Crystal, Symmetry, System, Theory, Remark, Heat of formation [eV/atom]
ordered Mo1.5W0.5O3, R3, -, r2SCAN meta-GGA, -, -1.9
Li2MgZrSe4, P2/m, -, TM, -, -1.4
ordered Cd0.75Hg0.25S, Amm2, -, r2SCAN meta-GGA, -, -0.6
Pd5Se4, P21/c, -, PET-OMAD-S (machine-learned potential), -, -0.3
La6CO5, C2/m, -, MACE-MPA-0 (machine-learned potential), -, -2.6
MnP-type nickel germanide, -, -, DFT-LDA, doubtful: it includes the strain energy of another functional's geometry, -0.4
K4AgCl5, I4, -, DFT-LDA, doubtful: it includes the strain energy of another functional's geometry, -1.8
Ta3Ga2N, P4132, -, r2SCAN+rVV10, -, -0.7
ordered HfSe1.25Te0.75, Pm, "sheet, 1L nanosheet", DFT-LDA, doubtful: it includes the strain energy of another functional's geometry, -1.1
Ba4Se3Te, I4/mmm, -, DFT-LDA, doubtful: it includes the strain energy of another functional's geometry, -2.0
Co2NiSi3, P-3m1, -, DFT-LDA, doubtful: it includes the strain energy of another functional's geometry, -0.5
SnPbSb2O4Cl2, Amm2, -, r2SCAN meta-GGA, doubtful: it includes the strain energy of another functional's geometry, -1.4